Computed values

Within r2SCAN+D3(BJ), a two-dimensional (2D) nanosheet of arsenic trioxide (#5) (layer number N = 1) is found to have an electron affinity of 1.76 eV.
Within mBEEF, the (11-20) face of InAlPSb (#156) (d_slab = 4.2 Å) is found to have an electron affinity of 3.80 eV.
The (010) face of GaAl₄As₂Sb₃ (#8) (d_slab = 4.2 Å) was studied in DFT-HSE06, where its electron affinity equals 3.55 eV.
The (010) face of Sr₂ZnGeN (#11) (d_slab = 3.8 Å) was studied in DFT-r2SCAN, where its electron affinity equals 1.70 eV.
Within DFT (LDA), the (11-20) face of CdHg₃ZnTe₅ (#160) (d_slab = 4.5 Å) is found to have an electron affinity of 3.62 eV.
Within MS1, the (110) surface of NaGaO2 (I-42d) (3.7 Å film) is found to have an electron affinity of 2.03 eV.
Within DFT-HSE06, the (11-20) face of In₂GaNSb₂ (#156) (d_slab = 8.2 Å) (remark: doubtful: this k-mesh is coarse for a metal) is found to have an electron affinity of 4.36 eV.
The (010) surface of HgZnSe2 (Cm) (4.1 Å film) was studied in DFT-HSE06, where its electron affinity equals 3.63 eV.